First-principles data

We ran transition-state theory on HSE06-D3(BJ)//r2SCAN+rVV10 on MoO2Cl2 adsorbed on a full inhibitor layer of 2,2,6,6-tetramethyl-3,5-heptanedione (enol) (bound by Hthd + OH* → C11H19O2* + H2O; 1.4 per nm²), less one molecule per cell, on amorphous SiO2 with 4.1 OH per nm² (1.45 nm² cell) (remark: not checked against measurements; one patch of a glass that a learned potential made; the slab has a lower form; with estimated vibrations) and found that its Arrhenius activation energy of molecular desorption (400 °C) is 1.00 eV, its log10 of the rate constant of molecular desorption in s⁻¹ (250 °C) is 8.2, its log10 of the rate constant of molecular desorption in s⁻¹ (400 °C) is 10.4 and its log10 of the rate constant of molecular desorption in s⁻¹ (550 °C) is 11.8.

We ran transition-state theory on rev-vdW-DF2//r2SCAN+rVV10 on isopropoxodimethylaluminium adsorbed on a full inhibitor layer of acetic acid (bound by AcOH → C2H3O2* + ½ H2; 7.4 per nm²) on bare W(110) (1.48 nm² cell) (remark: not checked against measurements; with estimated vibrations) and found that its Arrhenius activation energy of molecular desorption (250 °C) is 1.26 eV, its log10 of the rate constant of molecular desorption in s⁻¹ (150 °C) is 4.8, its log10 of the rate constant of molecular desorption in s⁻¹ (250 °C) is 7.7 and its log10 of the rate constant of molecular desorption in s⁻¹ (350 °C) is 9.7.